## (001)-oriented monoclinic HfO2 after surface hydroxylation (7.6 × 10¹⁴ OH/cm² in bridging sites), surface Hf atom (bonded to 6 O, and to Cl of the adsorbate; 1.1 Å below the adsorbate-free surface's top heavy atom) beside intact adsorbed AlCl3, coverage 0.95 per nm²
r2SCAN ΔSCF on r2SCAN+rVV10 geometries results
remark: its lab check passed, but had no case like this; at best metastable, as a reacted form is lower; less sure for a transition metal in a compound
core-level Hf 4f7/2 binding-energy shift (relative to the substrate's own line): 0.43 eV
initial-state part of the Hf 4f7/2 shift (relative to the substrate's own line): 0.28 eV
final-state (screening) part of the Hf 4f7/2 shift (relative to the substrate's own line): 0.15 eV